Calculated properties

At the DFT-r2SCAN level, cubic GaAuGe in F-43m, No. 216 shows a unscreened plasma energy of free electrons of 6.83 eV, a lowest plasmon of 14.35 eV, a plasmonic quality −ε1/ε2 at 633 nm of 0.10, a sunlight absorbed by an opaque piece of 31 %, a daylight through a 10 nm film of 12 % and a mean interband ε2 from 800 to 2500 nm of 31. According to DFT-r2SCAN, cubic CrLi6H8 in Fm-3m, No. 225 has a unscreened plasma energy of free electrons of 1.51 eV, a lowest plasmon of 1.30 eV, a width of clear window above plasmon of 1.06 eV, a sunlight absorbed by an opaque piece of 79 %, a daylight through a 10 nm film of 89 % and a mean interband ε2 from 800 to 2500 nm of 3.9. At the DFT-r2SCAN level, Ti5CuSb3 in P63/mcm shows a unscreened plasma energy of free electrons of 2.57 eV, a least unscreened plasma energy over polarisations of 2.13 eV, a lowest plasmon of 17.79 eV, a plasmonic quality −ε1/ε2 at 633 nm of 0.07, a sunlight absorbed by an opaque piece of 47 % and a daylight through a 10 nm film of 30 %. At the DFT-r2SCAN level, YRh3Zn2 in P6/mmm shows a unscreened plasma energy of free electrons of 4.55 eV, a least unscreened plasma energy over polarisations of 3.76 eV, a lowest plasmon of 7.62 eV, a plasmonic quality −ε1/ε2 at 633 nm of 0.70, a sunlight absorbed by an opaque piece of 33 % and a daylight through a 10 nm film of 29 %. At the DFT-r2SCAN level, CaNiRhP2 in I4/mmm shows a unscreened plasma energy of free electrons of 3.71 eV, a least unscreened plasma energy over polarisations of 1.38 eV, a lowest plasmon of 18.96 eV, a plasmonic quality −ε1/ε2 at 633 nm of 0.29, a sunlight absorbed by an opaque piece of 44 % and a daylight through a 10 nm film of 30 %. According to DFT-r2SCAN, monoclinic Ga3Rh2La2 in C2/m, No. 12 has a unscreened plasma energy of free electrons of 3.85 eV, a least unscreened plasma energy over polarisations of 3.28 eV, a lowest plasmon of 13.24 eV, a plasmonic quality −ε1/ε2 at 633 nm of 0.09, a sunlight absorbed by an opaque piece of 43 % and a daylight through a 10 nm film of 26 %. According to DFT-r2SCAN, cubic PtFe4Mo in F-43m, No. 216 has a unscreened plasma energy of free electrons of 3.59 eV, a lowest plasmon of 21.85 eV, a sunlight absorbed by an opaque piece of 38 %, a daylight through a 10 nm film of 15 % and a mean interband ε2 from 800 to 2500 nm of 50. At the DFT-r2SCAN level, rhombohedral In2Au3Li3 in R3m, No. 160 shows a unscreened plasma energy of free electrons of 6.48 eV, a least unscreened plasma energy over polarisations of 5.66 eV, a lowest plasmon of 8.58 eV, a plasmonic quality −ε1/ε2 at 633 nm of 0.79, a sunlight absorbed by an opaque piece of 24 % and a daylight through a 10 nm film of 28 %. At the DFT-r2SCAN level, rhombohedral Ag2Mg15Sr2 in R-3m, No. 166 shows a unscreened plasma energy of free electrons of 4.17 eV, a least unscreened plasma energy over polarisations of 3.73 eV, a lowest plasmon of 9.85 eV, a plasmonic quality −ε1/ε2 at 633 nm of 1.3, a sunlight absorbed by an opaque piece of 21 % and a daylight through a 10 nm film of 27 %. According to DFT-r2SCAN, hexagonal Zn3CoNb2 in P63/mmc, No. 194 has a unscreened plasma energy of free electrons of 2.96 eV, a lowest plasmon of 16.58 eV, a sunlight absorbed by an opaque piece of 41 %, a daylight through a 10 nm film of 21 %, a width of hyperbolic range of 0.00 eV and a mean interband ε2 from 800 to 2500 nm of 44. According to DFT-r2SCAN, monoclinic Ga3Ni2Ca4 in C2/m, No. 12 has a unscreened plasma energy of free electrons of 3.38 eV, a least unscreened plasma energy over polarisations of 2.74 eV, a lowest plasmon of 12.02 eV, a plasmonic quality −ε1/ε2 at 633 nm of 0.46, a sunlight absorbed by an opaque piece of 39 % and a daylight through a 10 nm film of 37 %. At the DFT-r2SCAN level, hexagonal Al3ZnY3Si2 in P-62m, No. 189 shows a unscreened plasma energy of free electrons of 3.03 eV, a least unscreened plasma energy over polarisations of 2.70 eV, a lowest plasmon of 14.87 eV, a sunlight absorbed by an opaque piece of 44 %, a daylight through a 10 nm film of 15 % and a width of hyperbolic range of 0.00 eV. According to DFT-r2SCAN, tetragonal Bi3Pd12Ti in P4/mmm, No. 123 has a unscreened plasma energy of free electrons of 3.16 eV, a least unscreened plasma energy over polarisations of 2.57 eV, a plasmonic quality −ε1/ε2 at 633 nm of 0.01, a sunlight absorbed by an opaque piece of 38 %, a daylight through a 10 nm film of 14 % and a width of hyperbolic range of 0.00 eV. At the DFT-r2SCAN level, hexagonal SnNi in P6/mmm, No. 191 shows a unscreened plasma energy of free electrons of 4.73 eV, a least unscreened plasma energy over polarisations of 3.82 eV, a lowest plasmon of 15.56 eV, a plasmonic quality −ε1/ε2 at 633 nm of 0.26, a sunlight absorbed by an opaque piece of 41 % and a daylight through a 10 nm film of 36 %. According to r²SCAN+rVV10, La6SnP2Se3 in C2/m has a unscreened plasma energy of free electrons of 3.25 eV, a least unscreened plasma energy over polarisations of 3.03 eV, a lowest plasmon of 12.12 eV, a sunlight absorbed by an opaque piece of 66 %, a daylight through a 10 nm film of 59 % and a width of hyperbolic range of 0.00 eV. According to DFT-r2SCAN, orthorhombic PtIrHf in Cmcm, No. 63 has a unscreened plasma energy of free electrons of 4.83 eV, a least unscreened plasma energy over polarisations of 4.63 eV, a lowest plasmon of 14.27 eV, a sunlight absorbed by an opaque piece of 43 %, a daylight through a 10 nm film of 19 % and a width of hyperbolic range of 0.00 eV. At the DFT-r2SCAN level, SrMgIrZn in R3m shows a unscreened plasma energy of free electrons of 3.90 eV, a least unscreened plasma energy over polarisations of 2.80 eV, a lowest plasmon of 5.74 eV, a plasmonic quality −ε1/ε2 at 633 nm of 0.17, a sunlight absorbed by an opaque piece of 42 % and a daylight through a 10 nm film of 27 %. At the r²SCAN+rVV10 level, monoclinic AuAgTe2 in C2/m, No. 12 shows a unscreened plasma energy of free electrons of 5.07 eV, a least unscreened plasma energy over polarisations of 3.18 eV, a lowest plasmon of 14.80 eV, a plasmonic quality −ε1/ε2 at 633 nm of 0.37, a sunlight absorbed by an opaque piece of 37 % and a daylight through a 10 nm film of 35 %. At the DFT-r2SCAN level, tetragonal InPd2Zr2 in P42/mnm, No. 136 shows a unscreened plasma energy of free electrons of 3.03 eV, a least unscreened plasma energy over polarisations of 2.39 eV, a lowest plasmon of 13.05 eV, a sunlight absorbed by an opaque piece of 42 %, a daylight through a 10 nm film of 19 % and a width of hyperbolic range of 0.00 eV. According to DFT-r2SCAN, orthorhombic MnB2 in Immm, No. 71 has a unscreened plasma energy of free electrons of 2.17 eV, a least unscreened plasma energy over polarisations of 1.99 eV, a sunlight absorbed by an opaque piece of 51 %, a daylight through a 10 nm film of 21 %, a width of hyperbolic range of 0.00 eV and a mean interband ε2 from 800 to 2500 nm of 22. At the DFT-r2SCAN level, triclinic Pt3Pd4Mo2 in P-1, No. 2 shows a unscreened plasma energy of free electrons of 3.44 eV, a least unscreened plasma energy over polarisations of 2.99 eV, a plasmonic quality −ε1/ε2 at 633 nm of 0.20, a sunlight absorbed by an opaque piece of 30 %, a daylight through a 10 nm film of 9 % and a width of hyperbolic range of 0.00 eV. According to DFT-r2SCAN, ZrFe4B2 in P42/mnm has a unscreened plasma energy of free electrons of 3.78 eV, a least unscreened plasma energy over polarisations of 3.64 eV, a lowest plasmon of 20.33 eV, a plasmonic quality −ε1/ε2 at 633 nm of 0.13, a sunlight absorbed by an opaque piece of 40 % and a daylight through a 10 nm film of 23 %. According to r²SCAN+rVV10, monoclinic La6P2Te3Se in C2/m, No. 12 has a unscreened plasma energy of free electrons of 2.65 eV, a least unscreened plasma energy over polarisations of 2.12 eV, a lowest plasmon of 1.64 eV, a width of clear window above plasmon of 0.00 eV, a sunlight absorbed by an opaque piece of 60 % and a daylight through a 10 nm film of 72 %. At the DFT-r2SCAN level, Ni9S8 in Fm-3m shows a unscreened plasma energy of free electrons of 2.91 eV, a lowest plasmon of 3.84 eV, a width of clear window above plasmon of 0.00 eV, a plasmonic quality −ε1/ε2 at 633 nm of 0.04, a sunlight absorbed by an opaque piece of 43 % and a daylight through a 10 nm film of 29 %.